First-principles data

We ran r²SCAN+rVV10 on CH3I adsorbed on bare Cu(111) (coverage 1.14 per nm², intact) and found that its shortest bond from adsorbate I to surface Cu is 2.73 angstrom, its largest change in d(I–C) from the free to the adsorbed molecule is 0.039 angstrom and its largest change in d(C–H) from the free to the adsorbed molecule is 0.004 angstrom.